## IrRuMgGe in #216, (110) surface plane, 6.4 Å thick
r²SCAN results
computed band gap: 0.00 eV

## BaRuIrAs2 in I-4m2, (100) surface, 6.1 Å film
r²SCAN results
computed band gap: 0.00 eV

## Pr2Fe2O3Se2 in I4/mmm, (100) surface, 3.9 Å film
PBEsol+DMFT results
remark: 4f levels left out
computed band gap: 1.73 eV

## Al₃Ni₂Pd in #123, (101) surface plane, 5.5 Å thick
r²SCAN results
computed band gap: 0.00 eV

## TaSe3 in P21/m, sheet, 2 layers
rev-vdW-DF2 results
computed band gap: 0.00 eV
measured: bulk TaSe3 (P21/m): band gap 0 eV (a metal, no gap)

## NiPt₃Ta in #15, (001) surface plane, 8.9 Å thick
HSE06 results
computed band gap: 0.00 eV

## SrCaAg2As2 in P-3m1, (11-20) surface, 4.5 Å film
HISS results
computed band gap: 1.01 eV

## Ag₃FrS₂ in #164
WC results
computed band gap: 2.13 eV

## stannite InZn₂CuS₄, (100) surface plane, 13.6 Å thick
HISS results
computed band gap: 2.81 eV

## ordered Sc₀.₂In₀.₆Ga₀.₂N in #44, (100) surface plane, 6.9 Å thick
HSE06 results
remark: doubtful: the cells may differ in a second way, such as a distortion that only some of them made, so their differences needn't come from the stated change
computed band gap: 1.36 eV

## Sr₅Si₄, (010) film, t ≈ 7 Å, outermost Sr atoms replaced with La
mBEEF results
computed band gap: 0.00 eV

## ZnAgAuPt in #99, (110) surface plane, 8.1 Å thick
OFR2 results
computed band gap: 0.00 eV

## LaPd4Sn2 in P42/mnm, (100) surface, 4.0 Å film
PBEsol results
computed band gap: 0.00 eV

## In4AlSb5 in I-4m2, (100) surface, 6.9 Å film
BEEF-vdW results
computed band gap: 0.25 eV

## Se in #63, (100) surface plane, 12.4 Å thick
HSE06 results
computed band gap: 0.00 eV
measured: bulk Se (P3121): band gap 1.8 eV (298 K)

## Cs2NaLiTe2 in P-4m2
HSE06 results
computed band gap: 3.09 eV